At the r2SCAN level, LiFe$_{7}$Co$_{16}$Sn$_{7}$P (space group F-43m) shows a volume of 12.9 Å³/atom. At the r²SCAN+U level, the (210) surface of NiO2 (space group Fd-3m) (no spin) shows a specific surface energy of 1.87 J/m². At the r²SCAN+rVV10 level, Cs$_{2}$Rb$_{2}$Hf$_{5}$O$_{12}$ (space group P-3) shows a magnetic moment per atom of 0.00 μB per atom. According to r2SCAN, CsCuU2V2O12 (space group Pc) has a magnetic moment per atom of 0.00 μB per atom. According to r²SCAN+rVV10, Sn$_{2}$TeS (space group P2$_{1}$/m) has a magnetic moment per atom of 0.00 μB per atom. According to r2SCAN, Zr4SbN3 (space group P63/mmc) has a volume of 14.6 Å³/atom. According to PET-MAD corrected by r²SCAN+U, by classical dynamics, NaTaO$_{3}$ (sodium tantalate) (space group R-3c) (element: O, temperature: 1200, vacancies: 2) has a log10 of the O tracer diffusion coefficient (or its upper bound) at 1200 K with 2% O vacancies, from MD with a DFT-corrected potential of -7.55 cm²/s, a log O-ion conductivity (or upper bound) at 1200 K with 2% O vacancies of -1.97 log₁₀ of S/cm and an O diffusion activation energy E$_{a}$ (2% of O sites vacant, MD with a DFT-corrected MLIP) of 0.70 eV. According to learned potential, on a structure that it relaxed and DFT didn't, Cr$_{4}$C$_{3}$(31-1) surface (space group C2/m) (slab: large) has a MLIP adsorption energy of N (MLIP-relaxed structure, no DFT relaxation) of -0.83 eV, a MLIP adsorption energy of O (MLIP-relaxed structure, no DFT relaxation) of -0.23 eV and a nitrogen adsorption energy minus oxygen adsorption energy from a machine-learning force field (MLFF), on an MLFF-optimised structure not optimised by DFT of -0.61 eV.